We ran MS2 on LaHfNO₂ (Pmma, orthorhombic) (remark: doubtful: it includes the strain energy of another functional's geometry) and found that its heat of formation is -2.90 eV per atom.
When Cd4TeS3 (P-43m) (+2.4% uniaxial strain along [111]) is calculated with DFT (PBEsol), the computed band gap is 0.56 eV.